First-principles data

CaNi2PtO6 (C2) | DFT (r2SCAN) | largest atomic moment 1.60 μB | magnetisation 0.00 T | lead of parallel spins over the best other order -3.8 meV per magnetic atom